Calculated properties

Mg2NF [I41/amd], (110) surface, 5.9 Å film by hybrid DFT (HSE06) => mean distance to the nearest neighbour 1.916 Å, distance between the film's outermost nuclei 4.391 Å, shortest distance between two atoms 1.873 Å
orthorhombic AlCrZnS4 [Imma] by PBEsol+DMFT => largest lasting moment of a d shell in the paramagnet 3.135 μB, largest instantaneous moment of a d shell 3.334 μB
ZnAs2 [P43212], (001) surface, 19.3 Å film by DFT (PBEsol) (remark: doubtful) => theoretical smallest direct gap 1.247 eV; vs measured: bulk ZnAs2 (P21/c): band gap = 0.9 eV (298 K)
triclinic Cu4Pt5 [P1], neutral Cu vacancy (site 2 of 4), 36-atom host supercell, Pt-rich regime by hybrid DFT (HSE06) (remark: doubtful: it includes the strain energy of another functional's geometry) => defect formation energy 1.08 eV
tetragonal Ir2TaTi5 [P-4m2], neutral Ir-on-Ti antisite defect (site 1 of 2), 32 atoms per supercell by MS-PBEl => density of states within about 0.4 eV of the Fermi level 1.022 states/eV per atom
orthorhombic Ag3Ni4Co [Cmmm] by DFT (PBEsol) => density of states within about 0.4 eV of the Fermi level 1.225 states/eV per atom, spin polarisation near the Fermi level -65.63 %, largest spin moment on one atom 1.866 μB, magnetocrystalline anisotropy (positive for an easy axis) 0.015 meV/atom, magnetocrystalline anisotropy per volume (positive for an easy axis) 0.184 MJ/m³, orbital moment of the most magnetic element 0.103 μB
Ba3Cr2O8 [R-3m], W substituting for Cr, 1 in 4 by DFT (PBEsol) => density of states within about 0.4 eV of the Fermi level 0.296 states/eV per atom, spin polarisation near the Fermi level 99.12 %, net spin moment of the cell 4 μB, largest spin moment on one atom 1.056 μB
triclinic Zn11NiY [P-1], neutral Ni-on-Zn antisite defect (next to 10 Zn), 26 atoms per supercell by DFT (PBEsol) => density of states within about 0.4 eV of the Fermi level 0.407 states/eV per atom
kesterite SnZnAgCuS4 by DFT-LDA (remark: doubtful: it includes the strain energy of another functional's geometry) => energy of mixing from Cu2ZnSnS4 and Ag2ZnSnS4 in the I-42m structure 0.388 meV/atom
MgY3Ag4 [P4/mmm], In substituting for Ag, 1 in 16 by DFT (r2SCAN) => substitution energy -0.61 eV
HfNb2Mo [P4/mmm], (110) surface, 9.1 Å film by PET-MAD-S 1.6 (machine-learned potential) => surface energy 2.32 J/m2
InGa3Al2N6 [P2], neutral Ga vacancy (site 2 of 2), 24-atom cell by DFT (r2SCAN) => largest spin moment on one atom 0.531 μB
monoclinic Ag2W5 [C2/m] by hybrid DFT (HSE06) (remark: doubtful: it includes the strain energy of another functional's geometry) => energy of formation 0.40 eV/atom
orthorhombic InSc3N4 (001) surface [Pmmn], film 12.7 angstroms in thickness by HSE12 => theoretical band gap 0.99 eV
hexagonal Pt2Ir3La [P6/mmm] by hybrid DFT (HSE06) => density of states within about 0.4 eV of the Fermi level 0.556 states/eV per atom
tetragonal Pb2SeTe [P4/mmm], P substitutional on Se (site 1 of 2), site fraction 1/6 by DFT (r2SCAN) => lattice constant a 4.481 Å, lattice constant c 19.04 Å, mean distance from the doped site to its 6 nearest neighbours 3.063 Å, change in volume per atom -1.294 %